Calculated properties

| compound | space group | system | method | remark | result |
|---|---|---|---|---|---|
| Ag8Al(001) | No. 139 | 8.1 Å thick layer | HISS | - | calculated band gap 0.00 eV |
| Ta2RuSi2 | No. 12 | - | r²SCAN+rVV10 | - | formation energy -0.59 eV per atom |
| CaLaRh4In2 | No. 187 | - | r²SCAN | - | formation energy -0.53 eV per atom |
| AgIn3 | No. 221 | - | GGA-PBEsol | doubtful | density of states within about 0.4 eV of the Fermi level 0.406 states/eV per atom |